Simulation summary

According to GGA-PBEsol, a neutral Sn vacancy in AgCu2Sn (space group Cmcm) (32-atom cell) has an average DOS within approximately ±0.4 eV of the Fermi level of 0.281 states/eV per atom.
At the GGA-PBE level, rhombohedral Ti₈C₅ (space group R-3m) (remark: doubtful: the average over energy may be far from the value at the Fermi level itself, and can even change the other way) shows an average DOS within approximately ±0.4 eV of the Fermi level of 0.498 states/eV per atom.
According to r²SCAN, a neutral missing W atom (VW) in monoclinic WB (space group C2/c) (32-atom cell) has an average DOS within approximately ±0.4 eV of the Fermi level of 0.307 states/eV per atom.
According to r2SCAN+D3(BJ)-ATM, a neutral Ce vacancy in Ce2LaO3 (space group P-3m1) (24-atom cell) has an average DOS within approximately ±0.4 eV of the Fermi level of 0.681 states/eV per atom, a spin polarisation in the vicinity of the Fermi level of 38.37 %, a net spin magnetization integrated over the cell of 6.659 μ_B and a maximum spin magnetic moment on a single atom of 0.820 μ_B.
According to GGA-PBE, Ga3AsP2 (space group P4mm) has an average DOS within approximately ±0.4 eV of the Fermi level of 0.359 states/eV per atom.
According to r2SCAN+SOC, hexagonal TiWN₂ (space group P-6m2) has an average DOS within approximately ±0.4 eV of the Fermi level of 0.203 states/eV per atom.
At the DFT-LDA level, a Cu substitutional on Ni (CuNi) in tetragonal YNi₂Si₂ (space group I4/mmm) (25% Cu) shows an average DOS within approximately ±0.4 eV of the Fermi level of 0.485 states/eV per atom.
According to GGA-PBE, a neutral Ge-on-Ti antisite defect (GeTi) in trigonal TiReGe (space group P31m) (27-atom cell) has an average DOS within approximately ±0.4 eV of the Fermi level of 0.371 states/eV per atom.
At the DFT-LDA level, a Zr substitutional on Hf (ZrHf) (4-fold site) in tetragonal Hf₃Ge₂ (space group P4/mbm) (16.7% Zr) shows an average DOS within approximately ±0.4 eV of the Fermi level of 0.651 states/eV per atom.
According to r2SCAN+rVV10, Nb3VC2N2 (space group P3m1) has an average DOS within approximately ±0.4 eV of the Fermi level of 0.529 states/eV per atom.
At the GGA-PBEsol level, hexagonal Ti₃Co₃GeSi₂ (space group P-6) shows an average DOS within approximately ±0.4 eV of the Fermi level of 0.733 states/eV per atom.
According to r²SCAN, neutral interstitial O (Oᵢ) in cubic Sr₂CuAsO₆ (space group Fm-3m) (40-atom cell) has an average DOS within approximately ±0.4 eV of the Fermi level of 0.326 states/eV per atom.
According to r²SCAN, tetragonal Ge₃C (space group P-4m2) has an average DOS within approximately ±0.4 eV of the Fermi level of 0.080 states/eV per atom, a G_VRH of 77.55 GPa, a Young's modulus E in the Hill approximation of 186.7 GPa, an enthalpy of mixing ΔH_mix with respect to pure Fd-3m germanium and Fd-3m carbon of 526.4 meV/atom, a ν (Hill average) of 0.204 and a longitudinal sound speed in the polycrystalline material of 6.078 km s⁻¹.
According to GGA-PBE, monoclinic Hf₂TiN₃ (space group C2/m) has an average DOS within approximately ±0.4 eV of the Fermi level of 0.359 states/eV per atom.
At the optB88-vdW level, trigonal Pt₃Pd₃GeSi₂ (space group P31m) shows an average DOS within approximately ±0.4 eV of the Fermi level of 0.213 states/eV per atom.
According to GGA-PBEsol, a Zn substitutional on Ag (ZnAg) (6-fold site) in hexagonal BaAg₅ (space group P6/mmm) (under -0.8% of biaxial strain in the (0001) plane, 10% Zn) has an average DOS within approximately ±0.4 eV of the Fermi level of 0.445 states/eV per atom.
At the DFT-LDA level, cubic LaBi₃Se₄ (space group Pm-3m) shows an average DOS within approximately ±0.4 eV of the Fermi level of 0.670 states/eV per atom, a C11 of 116.3 GPa, a C12 of 38.18 GPa and a C44 of -7.74 GPa.
At the GGA-PBEsol level, a S substitutional on N (SN) (site 1 of 2) in trigonal TaNbN (space group P31m) (1 in 9) shows an average DOS within approximately ±0.4 eV of the Fermi level of 0.462 states/eV per atom.
At the GGA-PBE level, a vanadium substitutional on Ti (site 3 of 3) in monoclinic ordered Hf₀.₅Ti₁.₅CN (space group Pm) (1 in 12) shows an average DOS within approximately ±0.4 eV of the Fermi level of 0.335 states/eV per atom.
At the DFT-LDA level, tetragonal Co₂Pd (space group I4/mmm) shows an average DOS within approximately ±0.4 eV of the Fermi level of 1.130 states/eV per atom, a spin polarisation in the vicinity of the Fermi level of -56.48 % and a maximum spin magnetic moment on a single atom of 1.746 μ_B.
At the GGA-PBE level, tetragonal WGe₂ (space group I4/mmm) shows an average DOS within approximately ±0.4 eV of the Fermi level of 0.282 states/eV per atom.
According to GGA-PBE, a sheet of Nb2CS2 has an average DOS within approximately ±0.4 eV of the Fermi level of 0.272 states/eV per atom.
According to GGA-PBE, Hf2ZrAl (space group Pmm2) has an average DOS within approximately ±0.4 eV of the Fermi level of 0.915 states/eV per atom.
According to TPSS, Br substituting for Se in NbWS2Se2 (space group P-6m2) (12.5% Br) (remark: doubtful) has an average DOS within approximately ±0.4 eV of the Fermi level of 0.297 states/eV per atom.